| formula | space group | method | remark | formation energy referenced to the C2/m phases of K2PdZn2Cl8 and K2PdCd2Cl8 [meV per atom] |
|---|---|---|---|---|
| Cd1 Cl8 K2 Pd1 Zn1 | Cm | DFT-PBEsol | doubtful: the cell and its end members may not have kept one structure | 9.119 |